1. LiCuGa2S4 in I-4: DFT (r2SCAN) formation energy per atom -0.95 eV per atom
2. hafnium iron silicide (HfFe2Si2) in #139: DFT (r2SCAN) formation energy per atom -0.50 eV per atom